Simulation summary

Task: estimate the DFT-HSE06 result for Pt5NiSi3 (platinum nickel silicide) (Amm2).
Answer: calculated band gap 0.00 eV

Task: estimate the optB88-vdW result for ordered In0.75Al0.25P (R3m).
Answer: volume 25.2 Å³ per atom

Task: estimate the optPBE-vdW result for Pb3HgSe3Te (R3m).
Answer: volume 33.3 Å³ per atom

Task: estimate the DFT-PBEsol result for Mg2SiO4 (Fd-3m).
Answer: static permittivity 8.0
Measurements on Mg2SiO4 (forsterite, Pnma) find a static permittivity of 6.2 (298 K).

Task: estimate the DFT (LDA) result for H3BOF4 (P-1) (at 4.5 GPa).
Answer: calculated smallest direct gap 8.263 eV

Q: What does LDA+SOC give for Ti2NbAl3 intermetallic (P-3m1)?
A: The density of states within about 0.2 eV of the Fermi level is 0.680 states/eV per atom.

Q: What does PET-MAD-S 1.6 (machine-learned potential) give for MgSc3Cu2 intermetallic (P4/mmm)?
A: The bulk modulus is 61 GPa.

Q: What does HSEsol+SOC give for AgAuIn4 intermetallic (P4/mmm) (on the lattice of NiAuIn4)?
A: The calculated band gap is 0.00 eV.